We ran DFT-r2SCAN on Ti4NbCN4 in I4/mmm, #139 and found that its logarithmic mean energy of the phonons that couple in r2SCAN is 30.8 meV, its London penetration depth without defects in r2SCAN is 38 nm, its coherence length without defects in r2SCAN is 32 nm, its spread of the superconducting gap over the Fermi surface in r2SCAN is 31 % and its product of λ and the phonons' mean square energy in r2SCAN is 1340 meV².
We ran DFT-r2SCAN on Cs2Co3CuAs4 in C222, #21 and found that its volume is 23 Å³/atom.
When YNiBeB in P212121, #19 is calculated with DFT-r2SCAN, the volume is 13 Å³/atom.
We ran G0W0@r2SCAN on SrHg3Ti4O12 in C2/m, #12 and found that its calculated excess of the least direct gap over the band gap by G0W0, before the exciton is 0.22 eV.
When Mg3NiO4 in I4/mmm is calculated with r2SCAN+U+rVV10, the formation energy is -2.6 eV/atom.
When Ni3BeSi4 in R-3m is calculated with DFT-r2SCAN, the bulk modulus is 181 GPa.
When MgZnO2 in P4/nmm, #129 is calculated with DFT-r2SCAN, the density is 5.31 g/cm³, the energy above competing phases is 51 meV/atom and the cohesive energy is 4.47 eV/atom.
When Cu3Ge in P63/mmc, #194 (spin-orbit: if heavy) is calculated with DFT-r2SCAN, the resistivity at 300 K of a square wire 8 nm wide in r2SCAN, with any correction for spin-orbit coupling is 15.9 μΩ cm.
We ran DFT-r2SCAN on BiO2F in P4/mmm, #123 and found that its spin polarisation of the current, negative for the minority spin is -4 %, its lowest plasma frequency of any direction is 1.57 eV, its highest plasma frequency of any direction is 3.85 eV, its resistivity times mean free path is 31.9 10⁻¹⁶ Ω m², its resistivity times mean free path, along the best axis is 22.6 10⁻¹⁶ Ω m² and its resistivity times mean free path, along the worst axis is 177.3 10⁻¹⁶ Ω m².
We ran DFT-r2SCAN on SiO2 in P42/n, #86 and found that its magnetic moment is 0.0 μB/atom.
We ran r2SCAN+U on Nb2V4O9 in Pbcn, #60 and found that its calculated Kane energy of the transition across the least direct gap is 0.03 eV, its calculated height of the onset of absorption above the band gap is 0.02 eV, its birefringence at 589 nm is 0.071 and its refractive index at 589 nm is 2.39.
We ran DFT-HSE06 on SrCa2Co3N3 in Pmmm, #47 and found that its calculated least direct gap is 0.70 eV.
When Sc4P3 in R-3m is calculated with DFT-r2SCAN, the bulk modulus is 76 GPa.
When Ag3CdIn4 in R-3m is calculated with r2SCAN+rVV10, the plasma frequency along a is 9.17 eV, the plasma frequency along b is 9.17 eV, the plasma frequency along c is 6.94 eV and the highest plasma frequency of any direction is 9.17 eV.
We ran r2SCAN+rVV10 on MoTeSe in Pnnm, #58 and found that its volume is 23 Å³/atom.
We ran r2SCAN+rVV10 on the (110) surface of In4BiTe2 in I41/amd and found that its surface energy is 0.4 J/m2.
When YMg4Cu(110) in Cmmm, #65 is calculated with DFT-r2SCAN, the surface energy is 0.9 J/m2.
We ran r2SCAN+U on FeOF in P-6m2 (temperature: 300, grain: 50) (remark: without scattering by spins) and found that its lattice thermal conductivity in its best direction at 300 K by the Boltzmann equation in r2SCAN+U is 28.63 W/(m K), its mean lattice thermal conductivity with one isotope of each element at 300 K by the Boltzmann equation in r2SCAN+U is 19.36 W/(m K), its lattice thermal conductivity along a at 300 K by the Boltzmann equation in r2SCAN+U is 14.66 W/(m K), its lattice thermal conductivity along b at 300 K by the Boltzmann equation in r2SCAN+U is 14.66 W/(m K) and its lattice thermal conductivity along c at 300 K by the Boltzmann equation in r2SCAN+U is 28.63 W/(m K).
We ran r2SCAN+rVV10 on the (0001) surface of InSiS3 in P-31m and found that its surface energy is 0.1 J/m2.
We ran anisotropic Eliashberg theory in r2SCAN on MoB2 in R-3m, #166 (spin-orbit: if heavy) and found that its superconducting temperature by anisotropic Eliashberg theory in r2SCAN, with any correction for spin-orbit coupling is 0.0 K.
We ran DFT-r2SCAN on chalcopyrite CdGeAs2 and found that its electron-phonon coupling λ with 0.05 holes per atom in r2SCAN is 0.28, its logarithmic mean energy of the phonons that couple with 0.05 holes per atom in r2SCAN is 11.8 meV, its superconducting temperature by anisotropic theory with 0.05 holes per atom in r2SCAN is 0.0 K and its superconducting temperature with 0.05 holes per atom in r2SCAN is 0.0 K.
When Na3SbSe3 in P213, #198 is calculated with r2SCAN+rVV10, the change of the mean refractive index with pressure is 66.31 10⁻³ per GPa, the largest stress-optic coefficient is 27.85 per TPa, the largest acousto-optic figure of merit for longitudinal sound is 124.67 10⁻¹⁵ s³/kg and the largest Brillouin figure n⁷p²/ρv is 1948 10⁻⁹ m² s/kg.
When SrIn2SbAs in P-3m1, #164 is calculated with HSE06+D3, the volume is 30 Å³/atom.
We ran DFT-r2SCAN on RbSbSiO5 in Pna21 and found that its volume is 14 Å³/atom.